DFT results

melt-quenched amorphous InGaZnO$_4$ (quench rate 270 K/ps), In atom (bonded to 5 O at 2.06 to 2.27 Å), defect-free, quenched sample 2 / DFT-r2SCAN (remark: such values missed their lab check, which had only other elements; a learned potential made the glass) / quadrupole coupling C_Q of ¹¹⁵In 420 MHz / field-gradient asymmetry η 0.56
acid hydrolysis of the Si–C bond in the low-k organosilicate cluster model Si(CH$_3$)$_3$-CH$_3$ by aqueous H$_3$O⁺, 3 further explicit waters, etchant at 1 mol/L, dissociative path / PBE0-D3(BJ)/SMD//B3LYP-D4 (remark: this method missed its lab check; the change with temperature is unreliable; probably too high, as the hydronium must stay beside the bond) / log10 of the Eyring rate per bond in s⁻¹ (80 °C, 1 mol/L of etchant) -10.7 / log10 of the Eyring rate per bond in s⁻¹ (160 °C, 1 mol/L of etchant) -7.9